- AlGaInO6Sc in R3: r²SCAN (remark: doubtful: it includes the strain energy of another functional's geometry) formation energy referenced to the R3 phases of ScInGa2O6 and ScInAl2O6 -0.311 meV atom⁻¹